SiGe:Be (F-43m, [Be] = 1.5×10²¹ cm⁻³, 6.25% of the Ge sublattice), ordered alloy, periodic array of neutral dopants, at the undoped r2SCAN lattice, no spin-orbit coupling / DFT-r2SCAN (remark: not checked against measurements) / hole–dopant scattering potential (rms matrix element × cell volume) for states 0.80 Å⁻¹ apart and 0.36 eV from the band edge 100 eV Å³
GaP (F-43m) with C on 6.25% of the P sites (1.5×10²¹ cm⁻³), periodic array of neutral dopants, at the undoped r2SCAN lattice, no spin-orbit coupling / DFT-r2SCAN (remark: not checked against measurements) / hole–dopant scattering potential (rms matrix element × cell volume) for states 0.81 Å⁻¹ apart and 0.29 eV from the band edge 10 eV Å³